## PbGeS2O8 (R-3m, #166)
mBJ results
theoretical bandgap: 4.1 eV

## CeFe2Al3 (P6/mmm)
DFT-PBEsol results
remark: doubtful
formation energy: -0.3 eV/atom

## RhAuCd2In2 (P4/mmm)
HSE12s results
theoretical bandgap: 0.0 eV

## VFeGaC (P63mc, #186)
r2SCAN+rVV10 results
V/N: 11 A^3/atom

## Ag5Te2Se (C2/c, #15), (001)-plane biaxial strain: +2.4%
DFT-r2SCAN results
cell parameter a: 4.750 angstrom
lattice parameter b: 14.02 angstrom
c-axis length: 13.04 angstrom
theoretical density: 6.684 g cm⁻³
avg. NN distance rNN: 2.668 angstrom
shortest Te–neighbor distance in the first coordination shell: 2.755 angstrom

## Au3Cu7 (C2/m, #12)
DFT-r2SCAN results
V/N: 13 A^3/atom

## TiFe2Al (P4/mmm)
EAM (force field) results
remark: without LO-TO splitting
highest-frequency Γ mode without LO–TO splitting: 264 1/cm

## BaInGaO4 (Imma, #74)
N12 results
remark: doubtful: it includes the strain energy of another functional's geometry
formation energy: -1.9 eV/atom

## Ta5W2 (C2/m, #12), (001)-plane biaxial strain: -1%
SG4 results
density of states within about 0.2 eV of the Fermi energy: 0.911 states/eV per atom

## BaZnO2 (P4/nmm, #129)
DFT-HSE06 results
theoretical bandgap: 3.5 eV

## V2CrMo (P4/mmm, #123)
DFT-PBEsol results
V/N: 13 A^3/atom

## Al2CoCu2 (I4/mmm, #139)
RPA@PBEsol results
remark: doubtful: it includes the strain energy of another functional's geometry
formation energy: -0.3 eV/atom

## Mg2Hg3SSe4 (R3m, #160)
PET-OMat-S (machine-learned potential) results
V/N: 28 A^3/atom

## LaTeF (P4/nmm, #129)
DFT-PBEsol results
formation energy: -2.7 eV/atom

## Hf6SnBi2 (P-62m, #189), ordered, space group P-62m, 42% unlike pairs
r2SCAN+SOC results
density of states within about 0.4 eV of the Fermi energy: 0.593 states/eV per atom

## SrSiF6 (R-3, #148), at the lattice parameters of SrGeF6
DFT (LDA) results
remark: doubtful: it relaxed to a cell whose proportions differ from the given one's by over 8%
hole eff. mass (directional harmonic avg.): 5.347 m_e

## PbCd2SeTe2 (P3m1)
SCAN+rVV10 results
hole eff. mass (directional harmonic avg.): 0.319 m_e

## AgCu3Al6 (P3m1, #156)
LAK results
density of states within about 0.2 eV of the Fermi energy: 0.237 states/eV per atom

## AuPd2NiSn2 (P3m1)
DFT-HSE06 results
elastic stiffness constant C33: 216.1 GPa
elastic stiffness constant C44: 17.12 GPa
Poisson's ratio (Voigt–Reuss–Hill average): 0.412
aggregate compressional wave velocity VP: 3.905 km/s
vt (polycrystal): 1.510 km/s
Debye temperature derived from elastic moduli: 200.5 K

## PdCu2Li2 (R-3m)
DFT-r2SCAN results
incompressibility: 77 GPa

## In5GaAs3Sb3 (Pmm2, #25), (100)-plane biaxial strain: -0.75%
mBEEF results
remark: doubtful
k (589 nm): 1.271

## C10H8P3O6V (C2, #5)
rVV10 results
remark: doubtful
hole eff. mass (directional harmonic avg.): 5.775 m_e

## Ba2MnB2O6 (C2/m, #12), non-spin-polarized
DFT-PBEsol results
V/N: 12 A^3/atom

## Al2TeSe2 (P1, #1), at the lattice parameters of Ga2TeSe2
DFT-PBEsol results
remark: doubtful
me*: 0.39 m_e